Calculated properties

unsupported 8-cation-layer (011) slab cleaved from ferroelectric o-Hf$_{0.5}$Zr$_{0.5}$O$_2$ (Pca21), P ∥ c, alternating Hf/Zr planes, 1 NH$_3$(ads)/37 Å² on each face
functional: r2SCAN on r2SCAN+rVV10 geometries
remark: not checked against measurements; includes the effect of the field from its faces' net charge; it may have no barrier to the lower form; rough, as the bare film leaves this phase; only metastable
average adsorption energy E$_{ads}$ per NH$_3$ molecule, referenced to the clean slab (negative if favourable): -0.377 eV

nonpolar o-phase (Pbcn) ZrO$_2$ (011) film with 8 layers of metal ions and vacuum on both sides, top and bottom surfaces each with 3 H$_2$O added per 38 Å², Miller indices of the 5.0 × 5.6 × 5.2 Å cell
functional: r2SCAN+rVV10
remark: this method missed its lab check; the Pbcn crystal isn't quite a minimum; rough, as the bare film leaves this phase
average adsorption energy E$_{ads}$ per H$_2$O molecule, referenced to the clean slab (negative if favourable): -1.533 eV

unsupported 6-cation-layer (001) slab cleaved from ferroelectric o-HfO$_2$ (Pca21), bulk polarization along c, 1×2 supercell, F⁻ bound to the positive termination and F in place of O on the negative one, 3 of each per 52 Å² cell
functional: PBEsol on r2SCAN+rVV10 geometries
remark: not checked against measurements; includes the effect of the field from its faces' net charge; it may have no barrier to the lower form; rough, as the bare film leaves this phase; only metastable
reaction energy per pair of surface charges added to the bare film, consuming HF and releasing H$_2$O (negative = favorable): -2.064 eV